First-principles data

Calculations on an O atom (bonded to 3 In; to 3 In and 1 Ga without the defect; 1.60 Å from the defect) at an O vacancy (charge +2; the missing O was bonded to 2 In and 1 Zn; nearest metals In at 1.9 Å, In at 2.3 Å, Zn at 2.4 Å, Ga at 3.4 Å and Ga at 3.5 Å) in amorphous InGaZnO4 with r2SCAN (remark: not checked against measurements; a learned potential made the glass; includes a lasting rearrangement of the glass; without the cell's charged background, about 0.2 eV higher per unit of positive charge; with the core hole its sign may differ) yield an O 1s binding energy shift in the initial-state approximation, relative to the O mean in the pristine film of 0.17 eV and an O 1s binding energy shift without final-state effects, relative to the same atom in the absence of the defect of 0.05 eV.